Computed values

1. theta-aluminum oxide (C2/m, no. 12), N-for-O substitution, charge 0, spin 1/2, on the O site with 3 Al at a mean 1.79 Å, about Cs symmetry, nucleus: N with 3 Al at 1.82 to 1.91 Å, part of the defect and with the most spin: hybrid DFT (HSE06) p-projected spin magnetization within the atom's PAW sphere 0.545 electrons
2. monoclinic hafnia, F-for-O substitution adjacent to a C-for-O substitution, charge +2, spin 1/2, on the O site with 3 Hf at a mean 2.08 Å and the O site with 3 Hf at a mean 2.08 Å, about C1 symmetry, nucleus: O with 1 C at 1.45 Å and 3 Hf at 2.20 to 2.21 Å, 1.45 Å from the atom with the most spin: hybrid DFT (HSE06) p-projected spin magnetization within the atom's PAW sphere 0.047 electrons
3. quartz (silica) (P3₂21, no. 154), Fe-for-Si substitution, charge -1, spin 5/2, about C2 symmetry, nucleus: O with 1 Si at 1.58 Å and 1 Fe at 1.84 Å, 1.84 Å from the atom with the most spin, mean of 2 alike: hybrid DFT (HSE06) p-projected spin magnetization within the atom's PAW sphere 0.123 electrons
4. monoclinic IGZO (P2/m, no. 10), Zn antisite on the Ga site adjacent to a Zn antisite on the Ga site, Ga and Zn ordered in rows, charge +1, spin 3/2, about Cs symmetry, nucleus: O with 1 Ga at 1.92 Å and 2 Zn at 2.04 to 2.07 Å, 3.48 Å from the atom with the most spin, mean of 2 alike: hybrid DFT (HSE06) p-projected spin magnetization within the atom's PAW sphere 0.614 electrons
5. monoclinic ordered Hf₀.₅Zr₀.₅O₂ (Pc, no. 7), La-for-Zr substitution, polar orthorhombic phase, Hf and Zr in alternate (001) planes, charge +2, spin 3/2, about C1 symmetry, nucleus: O with 2 Hf at 2.08 to 2.09 Å, 1 O at 2.29 Å and 1 La at 2.43 Å, 4.4 Å from the atom with the most spin: hybrid DFT (HSE06) (remark: a lower, rearranged state exists; the ground state is unsure; the defect's images may have set the spin's place) p-projected spin magnetization within the atom's PAW sphere 0.318 electrons
6. β-silicon nitride, interstitial Ti, charge +2, spin 1, about S6 symmetry, nucleus: N with 3 Si at 1.77 to 1.78 Å and 1 Ti at 2.39 Å, 2.39 Å from the atom with the most spin, mean of 6 alike: hybrid DFT (HSE06) p-projected spin magnetization within the atom's PAW sphere -0.007 electrons
7. hafnon (hafnium silicate), silicon–oxygen divacancy, charge -3, spin 1/2, about Cs symmetry, nucleus: O with 1 Si at 1.63 Å and 2 Hf at 2.19 Å, 2.19 Å from the atom with the most spin: hybrid DFT (HSE06) p-projected spin magnetization within the atom's PAW sphere -0.002 electrons
8. sinoite (disilicon dinitride oxide), Al-for-Si substitution, charge 0, spin 1/2, about C1 symmetry, nucleus: N with 3 Si at 1.71 to 1.73 Å, 2.77 Å from the atom with the most spin: hybrid DFT (HSE06) p-projected spin magnetization within the atom's PAW sphere 0.028 electrons
9. tetragonal STO (I4/mcm, no. 140), Al-for-Ti substitution, charge 0, spin 1/2, about C1 symmetry, nucleus: O with 2 Ti at 1.95 to 2.01 Å and 2 Sr at 2.64 to 2.65 Å, 2.72 Å from the atom with the most spin: hybrid DFT (HSE06) (remark: this charge is never the stable one; some of the distortion may be the host's own) p-projected spin magnetization within the atom's PAW sphere 0.061 electrons
10. anatase (titanium dioxide), Fe-for-Ti substitution, charge +2, spin 2, about Cs symmetry, nucleus: O with 1 Fe at 1.86 Å and 2 Ti at 1.99 to 2.01 Å, 1.86 Å from the atom with the most spin: hybrid DFT (HSE06) (remark: a lower, rearranged state exists) p-projected spin magnetization within the atom's PAW sphere 0.023 electrons